Within DFT (r2SCAN), NbTiSrRbO<sub>6</sub> (Cm) is found to have a net spin moment of 0.0 Bohr magnetons per atom. Within r²SCAN+rVV10, (C<sub>2</sub>H<sub>6</sub>)(CH<sub>4</sub>)(HCl)<sub>2</sub>(PClF<sub>2</sub>) (P1) is found to have a compression modulus of 6 GPa. Al<sub>2</sub>Ir<sub>2</sub>OsGe<sub>5</sub> (I4/mmm) was studied in DFT (r2SCAN), where its atomic volume equals 17 Å³/atom. Li2Sn(OH)6·2H2O (P21/c) was studied in r²SCAN+rVV10, where its compression modulus equals 49 GPa. Within hybrid DFT (HSE06), orange HgI<sub>2</sub> (P4<sub>2</sub>/nmc) is found to have a computed E<sub>gap</sub> of 2.2 eV. Measurements on HgI2 (red tetragonal, P42/nmc) find a band gap of 2.1 eV (300 K). LiMg4HgSi (P4/mmm) was studied in DFT (r2SCAN), where its intermediate principal plasma energy normalized to the largest equals 1, its solar absorptivity of a planar surface equals 46 %, its luminous transmittance in daylight (10 nm film) equals 17 %, its plasmonic figure of merit −ε′/ε″ at 300 nm equals 1.27, its reflectance at 300 nm equals 69 % and its difference in reflectivity between polarization directions at a wavelength of 300 nm equals 5 points. Within DFT (r2SCAN), BiTlO<sub>2</sub> (P2/c) is found to have an atomic volume of 21 Å³/atom. Within perturbation theory (r²SCAN), TlLaSe2 (R-3m) (temperature: 600, bands: hse06, carriers: holes, doping: 19) is found to have an electronic dielectric constant supplied to AMSET of 7.0. Within hybrid DFT (HSE06), Mg<sub>6</sub>SeS<sub>5</sub> (C2/m) is found to have a computed E<sub>gap</sub> of 3.5 eV. VCuTlCs<sub>2</sub>Te<sub>4</sub> (P2<sub>1</sub>2<sub>1</sub>2<sub>1</sub>) was studied in r²SCAN, Reuss's bound at 300 K, where its bulk modulus in the Reuss approximation at T = 300 K from the r2SCAN meta-GGA equals 10.1 GPa. WBa<sub>2</sub>NaO<sub>4</sub>N (P4mm) was studied in DFT (r2SCAN), where its formation energy equals -2.3 eV per atom. Within DFT (r2SCAN), HfLaN<sub>2</sub> (Fd-3m) is found to have a smallest eigenvalue of the plasma frequency tensor of 4.75 eV, an intermediate principal plasma energy normalized to the largest of 1, a solar absorptivity of a planar surface of 41 %, a luminous transmittance in daylight (10 nm film) of 87 %, a plasmonic figure of merit −ε′/ε″ at 633 nm of 1.65 and a reflectance at 633 nm of 62 %.